Simulation summary

Compound, Symmetry, System, Method, Result, observed
LuScFe₈B₂, "P6/mmm, #191", -, r2SCAN, theoretical density 7.59 g cm⁻³; signed distance to the hull of all other phases (positive above) 79 meV per atom; atomisation energy per atom 5.01 eV/atom; electronic density of states at the Fermi level N(E_F) 0.37 per eV per atom, -
Ba₂Y₂S₅, "Pnma, #62", -, r2SCAN, theoretical density 3.69 g cm⁻³; signed distance to the hull of all other phases (positive above) 114 meV per atom; atomisation energy per atom 5.37 eV/atom, -
Nb4Fe4Ge3Si4, I4/mmm, -, r2SCAN, theoretical density 7.46 g cm⁻³; atomisation energy per atom 5.38 eV/atom; electronic density of states at the Fermi level N(E_F) 0.495 per eV per atom, -
LiSi3BO8, P1, -, r2SCAN, theoretical density 2.59 g cm⁻³; signed distance to the hull of all other phases (positive above) 35 meV per atom; atomisation energy per atom 6.25 eV/atom, -
La₂PtGe₂, "I4₁/amd, #141", -, PBEsol, theoretical density 8.56 g cm⁻³; electronic density of states at the Fermi level N(E_F) 0.65 per eV per atom, -
TiSi2O5, P-1, -, r2SCAN+U, theoretical density 3.00 g cm⁻³; signed distance to the hull of all other phases (positive above) 83 meV per atom, -
lanthanum trifluoride, "P6₃/m, #176", -, r2SCAN, theoretical density 4.93 g cm⁻³; signed distance to the hull of all other phases (positive above) 46 meV per atom; atomisation energy per atom 6.10 eV/atom, "LaF3 (P-3c1): density 5.962 g/cm³ (single crystal, 208 K), cohesive energy 6.13 eV per atom (heats of formation)"
Mg₂Nb₃W₅, "Cmcm, #63", -, r2SCAN, theoretical density 11.58 g cm⁻³; signed distance to the hull of all other phases (positive above) 32 meV per atom; atomisation energy per atom 6.27 eV/atom; electronic density of states at the Fermi level N(E_F) 0.43 per eV per atom, -
SrHfPtAu₂, "C2/m, #12", spin-paired calculation, r2SCAN, theoretical density 12.44 g cm⁻³; atomisation energy per atom 5.05 eV/atom; electronic density of states at the Fermi level N(E_F) 0.418 per eV per atom, -
YAlAs₂, "Pnma, #62", -, r2SCAN+rVV10, theoretical density 4.45 g cm⁻³; signed distance to the hull of all other phases (positive above) 264 meV per atom; atomisation energy per atom 4.51 eV/atom, -
NaY3Fe4Sn12, Pm-3n, -, r2SCAN, theoretical density 7.16 g cm⁻³; signed distance to the hull of all other phases (positive above) 122 meV per atom; atomisation energy per atom 3.76 eV/atom; electronic density of states at the Fermi level N(E_F) 0.39 per eV per atom, -
MnAlSiPS3, P3m1, -, r2SCAN+rVV10, theoretical density 2.81 g cm⁻³; signed distance to the hull of all other phases (positive above) 33 meV per atom; atomisation energy per atom 4.42 eV/atom, -
In₂WO₃, "P-1, #2", spin-paired calculation, r2SCAN, theoretical density 7.19 g cm⁻³; atomisation energy per atom 5.07 eV/atom; electronic density of states at the Fermi level N(E_F) 0.085 per eV per atom, -
TiVSi₄, "P6₄22, #181", -, r2SCAN, theoretical density 4.43 g cm⁻³; signed distance to the hull of all other phases (positive above) 20 meV per atom; atomisation energy per atom 5.16 eV/atom; electronic density of states at the Fermi level N(E_F) 0.27 per eV per atom, -
Mg₂Mn₃Ga, "R-3m, #166", -, r2SCAN, theoretical density 4.58 g cm⁻³; signed distance to the hull of all other phases (positive above) 45 meV per atom; atomisation energy per atom 2.73 eV/atom; electronic density of states at the Fermi level N(E_F) 0.64 per eV per atom, -
Sr₅CoP₄, "P-1, #2", -, r2SCAN, theoretical density 3.73 g cm⁻³; signed distance to the hull of all other phases (positive above) 80 meV per atom; atomisation energy per atom 3.80 eV/atom; electronic density of states at the Fermi level N(E_F) 0.18 per eV per atom, -